Mn₆ScSi₆ (P6/mmm), j: 0.95, double counting: fixed, bands: r2scan, kelvin: 600 by r2SCAN+DMFT at 600 K with J = 0.95 eV and a fixed double counting → resistivity change with the assumed scattering rate scaled by 0.1 7 %, paramagnetic DMFT electronic thermal conductivity at 600 K 9.4 W m-1 K-1
IrV₇ (Im3̄m) by r2SCAN+DMFT at 600 K with a fixed double counting → resistivity change with the assumed scattering rate scaled by 0.1 82 %
Al₈Fe₄Tb (I4/mmm) by r2SCAN+DMFT at 600 K with a fixed double counting → resistivity change with the assumed scattering rate scaled by 0.1 26 %, paramagnetic DMFT electronic thermal conductivity at 600 K 13.9 W m-1 K-1
Heusler SnMnNi₂ (Fm3̄m) by r2SCAN+DMFT at 600 K with a fixed double counting → resistivity change with the assumed scattering rate scaled by 0.1 31 %, paramagnetic DMFT electronic thermal conductivity at 600 K 16.3 W m-1 K-1
alpha-Ga₅Fe₆ by r2SCAN+DMFT at 600 K with a fixed double counting → resistivity change with the assumed scattering rate scaled by 0.1 2 %, S²σ (paramagnetic, DMFT, T = 600 K) 0.1 μW/(cm K²), DMFT electronic thermal conductivity κ_e at 600 K 8.4 W m-1 K-1
Co₂Fe₂ErB (Cmm2) by r2SCAN+DMFT at 600 K with a fixed double counting → resistivity change with the assumed scattering rate scaled by 0.1 12 %, paramagnetic DMFT electronic thermal conductivity at 600 K 13.6 W m-1 K-1
Fe₇Mn₂ (P3̄m1) by r2SCAN+DMFT at 600 K with a fixed double counting → resistivity change with the assumed scattering rate scaled by 0.1 7 %, S²σ (paramagnetic, DMFT, T = 600 K) 0.0 μW/(cm K²), paramagnetic DMFT electronic thermal conductivity at 600 K 16.4 W m-1 K-1
Mn8Si2B3 (Pmmn) by r2SCAN+DMFT at 600 K with a fixed double counting → resistivity change with the assumed scattering rate scaled by 0.1 3 %, S²σ (paramagnetic, DMFT, T = 600 K) 0.2 μW/(cm K²), paramagnetic DMFT electronic thermal conductivity at 600 K 9.7 W m-1 K-1
ScFe6Al6 (Immm) by r2SCAN+DMFT at 600 K with a fixed double counting → resistivity change with the assumed scattering rate scaled by 0.1 9 %, S²σ (paramagnetic, DMFT, T = 600 K) 0.0 μW/(cm K²), paramagnetic DMFT electronic thermal conductivity at 600 K 10.9 W m-1 K-1
MnCo3B4 (Pm) by r2SCAN+DMFT at 600 K with a fixed double counting → resistivity change with the assumed scattering rate scaled by 0.1 50 %
Ni₆FeGe (Fm3̄m), double counting: fixed, bands: r2scan, kelvin: 600 by r2SCAN+DMFT at 600 K with a fixed double counting → resistivity change with the assumed scattering rate scaled by 0.1 28 %, S²σ (paramagnetic, DMFT, T = 600 K) 0.9 μW/(cm K²), paramagnetic DMFT electronic thermal conductivity at 600 K 13.8 W m-1 K-1